DFT results

Q: What does DFT-PBEsol give for CsCl-type LiAu (Pm-3m, No. 221)?
A: The DOS near EF (about ±0.2 eV) is 0.255 states/eV per atom, the avg. Fermi velocity vF is 10.78 10⁵ m/s, the single-crystal elastic constant C11 is 63.13 GPa, the single-crystal elastic constant C12 is 73.21 GPa and the single-crystal elastic constant C44 is 48.02 GPa.

Task: estimate the LAK result for FeB-type HfSi (Pnma) (-1% uniaxial strain along [100]).
Answer: DOS near EF (about ±0.2 eV) 0.196 states/eV per atom

Q: What does DFT-PBEsol give for ordered W0.4Mo0.6 (R-3m, No. 166)?
A: The DOS near EF (about ±0.2 eV) is 0.778 states/eV per atom.

Q: What does SCAN give for ErGa2 (P6/mmm, No. 191) (ε_biax = +0.5% in the (10-10) plane)?
A: The DOS near EF (about ±0.2 eV) is 0.793 states/eV per atom, the avg. Fermi velocity vF is 3.611 10⁵ m/s, the spin polarisation in the vicinity of the Fermi level is -55.67 % and the maximum spin magnetic moment on a single atom is 2.981 Bohr magnetons.

Q: What does RPBE give for TaMoS2Se2 (P-6m2, No. 187) (ε_biax = -2% in the (0001) plane)?
A: The DOS near EF (about ±0.2 eV) is 0.509 states/eV per atom.

Q: What does DFT-PBE give for infinite-layer CaCuO2 ((100)-plane biaxial strain: -4.5%, cell clamped out of plane)?
A: The DOS near EF (about ±0.2 eV) is 0.179 states/eV per atom, the avg. Fermi velocity vF is 6.557 10⁵ m/s, the E_strained − E_unstrained is 46.29 meV/atom and the ⟨σ∥⟩ (tension positive) is -15.32 GPa.

Task: estimate the rSCAN result for ordered AlAs0.25Sb0.75 (Cmmm, No. 65).
Answer: DOS near EF (about ±0.2 eV) 0.428 states/eV per atom

Task: estimate the DFT-PBEsol result for Ca2HfRuO6 (P4/mmm) (on the lattice of Sr2HfRuO6) (remark: doubtful).
Answer: DOS near EF (about ±0.2 eV) 0.325 states/eV per atom, spin polarisation in the vicinity of the Fermi level -15.81 % and maximum spin magnetic moment on a single atom 0.961 Bohr magnetons